We ran r2SCAN meta-GGA on Ti4PbC3 [No. 194] and found that its ΔHf is -0.85 eV per atom.
We ran r2SCAN meta-GGA on Sc27GeN25 [No. 99] and found that its ΔHf is -2.07 eV per atom.
When BaAgZrSbO6 [No. 129] is calculated with r2SCAN meta-GGA, the ΔHf is -2.37 eV per atom.
When AgZn6AlTe2S6 [No. 31] is calculated with r2SCAN meta-GGA, the ΔHf is -0.83 eV per atom.
We ran r2SCAN meta-GGA on Li4Zn2GaSbSe2S6 [No. 5] and found that its ΔHf is -0.99 eV per atom.
We ran r2SCAN meta-GGA on alpha-PbO2-type MgF2 and found that its ΔHf is -3.83 eV per atom. When MgF2 (P42/mnm) is measured, the formation enthalpy is -1123.4 kJ/mol, or -3.8811 eV/atom (298 K).
We ran r2SCAN+rVV10 on Y2Bi2O [C2/m] and found that its ΔHf is -1.86 eV per atom.
We ran r2SCAN meta-GGA on KCu2PaSe4 [No. 12] and found that its ΔHf is -1.16 eV per atom.
When Ta2PdC [No. 164] is calculated with r2SCAN meta-GGA, the ΔHf is -0.54 eV per atom.
We ran r2SCAN meta-GGA on InTe [No. 12] and found that its ΔHf is -0.47 eV per atom. As measured, InTe (I4/mcm) has a formation enthalpy of -17.2 kcal/mol (298 K).
We ran r2SCAN+U on CaMnGaO4 [No. 26] and found that its ΔHf is -2.45 eV per atom.
We ran r2SCAN meta-GGA on Sc6Cu6Be14Zn3 [No. 166] and found that its ΔHf is -0.24 eV per atom.
We ran r2SCAN meta-GGA on BaPtAu4 [No. 191] and found that its ΔHf is -0.50 eV per atom.
When CdIn2GeN4 [P-42m] is calculated with r2SCAN+rVV10, the ΔHf is -0.09 eV per atom.
We ran HSE06+D3 on (NO2)PF6 [No. 65] and found that its ΔHf is -1.89 eV per atom.
When Hg2Mo3I7Br [P-1] is calculated with r2SCAN+rVV10, the ΔHf is -0.43 eV per atom.